According to r²SCAN, an interstitial Br atom in hexagonal tantalum(III) nitride (#189) (most stable configuration, Br on the site of a displaced N atom, 5 Ta and 4 N neighboring Br, host N left off lattice positions) has a partial charge on bromine from Bader analysis of -0.78 e and a QTAIM atomic basin volume of Br of 16.1 Å³.

According to RPBE, an interstitial Br atom in cubic cobalt metal (#225) (FM, alternative low-energy site, kick-out configuration with Br on an Co site and the displaced Co pushed out, Br with 9 Co neighbours, host Co off their lattice positions, 0.48 Å from the closest ideal Co site) has a partial charge on bromine from Bader analysis of -0.47 e, a QTAIM atomic basin volume of Br of 15.7 Å³, a local magnetic moment on Br of 0.09 μ_B and a total magnetic moment difference M_defect − M_perfect of -1.9 μ_B.